Simulation summary

At the rev-vdW-DF2 level, the reaction W(cyclo[CCHCHCHCHCH])* → W* + cyclo[CCHCHCHCHCH]* on Si-terminated tetragonal WSi2(112) precovered with 14.5 Si per nm² (1.24 nm² cell) (remark: the search may have missed a lower arrangement of the layer) shows a TS W···C distance (bond cleavage) of 3.28 Å, a ν‡ (magnitude of the imaginary frequency, fixed slab) of 2 cm-1, a q_Bader(ads) at the TS of -0.43 e and a ZPE difference between transition state and initial state of -0.02 eV.
According to rev-vdW-DF2, WO(C2H5)Cl3* + H* → WOCl3* + C2H6* on W(110) (remark: a lower path, on which other bonds change too, may exist; the barrier may be far too high, as the path may not begin at the reactant's lowest pose) has a TS W···C distance (bond cleavage) of 2.40 Å, a C–H distance in the transition state, forming bond of 1.34 Å, a ν‡ (magnitude of the imaginary frequency, fixed slab) of 464 cm-1, a q_Bader(ads) at the TS of -1.99 e and a ZPE difference between transition state and initial state of 0.01 eV.